First-principles data

crystal; space group; case; functional; mean outward shift of the defect site's first shell of neighbours [Å]; largest shift of a host atom [Å]
MgY2Sc; P4mm, No. 99; neutral Mg-on-Sc antisite defect, supercell size: 32 atoms; r2SCAN meta-GGA; -0.004; 0.082
Sr3Ag2Zn2P4; P-3m1, No. 164; neutral Ag-site vacancy, supercell size: 33 atoms; DFT (PBEsol); -0.021; 0.142